compound; symmetry; system; functional; remark; result
hexagonal CdS; -; titanium on the cadmium site, 12.5% Ti-doped; PBEsol+DMFT; -; "largest lasting moment of a d shell in the paramagnet 1.920 μB; largest instantaneous moment of a d shell 2.102 μB"
ordered Mg₀.₇₅Hg₀.₂₅S; Cmmm; neutral mercury on the sulfur site (next to 2 Hg and 4 Mg), supercell size: 32 atoms, reference: pure elements; HSE06; doubtful: it includes the strain energy of another functional's geometry; formation energy 3.47 eV
Pt1 S2 Se8 Sn4; P3m1; neutral tin on the sulfur site (next to 3 Pt), 45-atom host supercell; rVV10; -; theoretical gap between filled and empty levels 0.000 eV
WMo; Fd-3m; (111) surface, 10.9 Å film; r2SCAN; -; "mean distance to the nearest neighbour 2.600 Å; distance between the film's outermost nuclei 9.492 Å; shortest distance between two atoms 2.474 Å"
Ga1 P1 Pt5; P4/mmm; silver on the gallium site, 1-in-4 replacement; PBEsol; -; density of states within about 0.4 eV of the Fermi level 0.360 states/eV per atom
In4 Rh2 Sc3; P-6; aluminum on the indium site (12-fold site), 1-in-12 replacement; PBEsol; -; substitution energy -0.33 eV
Cr3 Ta4; P6/mmm; -; PET-OMat-S (machine-learned potential); -; volume 15.5 Å³ per atom
Ga3PAs2; C2221; (110) surface, 15.9 Å film; HISS+SOC; -; theoretical band gap 1.71 eV
Ca1 La1 Sr2 Te4; P2/m; -; BEEF-vdW; -; formation energy -1.67 eV per atom
I6 Rb2 Re1; Fm-3m; -; r2SCAN; not the ground state; net magnetic moment 0.33 μB per atom
Bi1 La1 Ni1; F-43m; neutral nickel on the bismuth site, 24-atom host supercell; LDA; -; theoretical gap between filled and empty levels 0.000 eV
Ag1 In1 Mg2 Se4; Cm; (010) slab, slab thickness = 6.4 Å; PBEsol; -; surface energy 0.42 J/m²
F2 O6 P2 Sn1; P-3; germanium on the phosphorus site, 1-in-6 replacement; DD-r2SCANH; -; "theoretical widest gap near the Fermi level 5.722 eV; theoretical gap between filled and empty levels 2.200 eV; net spin moment of the cell 1 μB; largest spin moment on one atom 0.305 μB"
Cd4 Mg2 S3 Se3; P3m1; neutral selenium-site vacancy (next to 3 Cd and 1 Mg), supercell size: 48 atoms, reference: pure elements; r2SCAN; -; formation energy 3.19 eV
Al1 B2 Cr2; Cmmm; vanadium on the chromium site, 25% V-doped; r2SCAN; -; density of states within about 0.4 eV of the Fermi level 0.660 states/eV per atom
Al3 N2 Y9; P-3m1; neutral yttrium-site vacancy (13-fold site), supercell size: 28 atoms, reference: pure elements; HSE06; doubtful: it includes the strain energy of another functional's geometry; formation energy 1.55 eV